crystal; symmetry; system; method; result
Ir; Fm-3m; free-standing 0.67 nm thick (111) film, 3 atomic layers; r²SCAN; "geometry-optimised interlayer separation (layers 1 and 2 from the top) 2.158 Å; geometry-optimised interlayer separation (layers 2 and 3 from the top) 2.158 Å"
RuAl; Pm-3m, no. 221; self-supporting film (orientation (100), thickness 0.75 nm), ordered array of 5.6 fluorine adatoms per nm² on the upper face of 5 atomic layers ending in aluminum on both sides; r²SCAN; "geometry-optimised interlayer separation (layers 1 and 2 from the top) 1.355 Å; geometry-optimised interlayer separation (layers 2 and 3 from the top) 1.519 Å; geometry-optimised interlayer separation (layers 3 and 4 from the top) 1.577 Å"